Simulation summary

* TiSiC2 (Cm, monoclinic), on the lattice of HfSiC2: PBEsol harmonic mean of the directional hole effective masses 1.622 m_e
* BaSnSO6 (F-43m, cubic): r2SCAN (remark: without LO-TO splitting) highest-frequency Γ mode without LO–TO splitting 768 cm⁻¹
* Bi2MnFeO6 (R3, rhombohedral): PBEsol net magnetization 0.10 μB per atom
* phenacite-type Ge3N4: optB86b-vdW (remark: doubtful: it includes the strain energy of another functional's geometry) E_form -0.18 eV per atom [measured: Ge3N4 (phase not stated): formation enthalpy = -15.1 kcal/mol (298 K)]
* ordered FeSe0.5Te0.5 (P4/nmm, tetragonal), +3% uniaxial strain along [110], other dimensions held: PBE+D3(BJ) mean density of states in a window of roughly ±0.2 eV centred on EF 0.758 states/eV per atom, spin polarisation near the Fermi level 21.01 %, maximum spin magnetic moment on a single atom 1.882 μ_B, elastic strain energy 7.479 meV atom⁻¹, stress along the uniaxial loading direction (positive for tension) 4.080 GPa
* MgCuO2 (P21/m): r2SCAN a-axis lattice constant 7.441 Å, cell parameter along the b axis 2.862 Å, c 7.459 Å, mass per unit volume 5.060 g/cm³, mean nearest-neighbor separation 1.989 Å, conventional unit cell angle β 97.89 deg
* 21R-SiC, +1.5% uniaxial strain along [0001]: GFN1-xTB (tight binding) harmonic mean of the directional hole effective masses 1.042 m_e [measured: unstrained SiC (6H, P63mc): hole mass = 1 m_e (single overall value)]
* ordered PbS0.5Se0.5, free-standing 2D crystal: rev-vdW-DF2 mean nearest-neighbor separation 2.840 Å, thickness t measured between outermost atomic centres 8.919 Å, a-axis lattice constant 4.294 Å, mean distance between the lead site and the 3 closest atoms 2.971 Å